Calculated properties

* HfPt4S10 (C2/m): rMS-RPBEl (remark: doubtful: it includes the strain energy of another functional's geometry) ΔH_f -0.48 eV per atom
* Y2Rh3Cu (R-3m): r2SCAN ΔH_f -0.67 eV per atom
* TiPd (P4/nmm), on the lattice of TiAg: r2SCAN resistivity–mean free path product in the basal plane 11.64 10⁻¹⁶ Ω m², c-axis resistivity–mean free path product 12.02 10⁻¹⁶ Ω m²
* CuGaSe2 (P3m1): r2SCAN (remark: without LO-TO splitting) maximum zone-center phonon frequency (no LO-TO splitting) 277 cm⁻¹; vs measured: CuGaSe2 (chalcopyrite, I-42d): highest zone-centre phonon = 273 cm⁻¹ (single crystal, E mode, Raman)